Simulation summary

Crystal  Space group  Case  Functional  Remark  Result
Y₂RhZn₆  P3̄m1  (112̄0) surface plane, d_slab = 8.4 Å  LDA  -  WF 3.8 eV
alpha-NbO2  I41/a  neutral Nb vacancy (site 1 of 2), 48-atom cell, Nb-rich  rVV10  doubtful: it includes the strain energy of another functional's geometry  defect formation enthalpy ΔHf 2.9 eV
Hg₃S₂F₂  I2₁3  neutral V_Hg, 28 atoms/cell  HSE06  doubtful: the cell, or its vacuum, may be too small for this result  mean radial shift ⟨Δr⟩ of the defect's first neighbours (negative if inward) 0.524 Å; maximum host-atom displacement 0.828 Å
Pd₃CuZn₂  P4/mmm  neutral Zn_Pd (next to 4 Cu, 6 Pd and 4 Zn), 24 atoms/cell  PBEsol  -  electronic density of states near the Fermi level (within about 0.4 eV) 0.332 states/eV per atom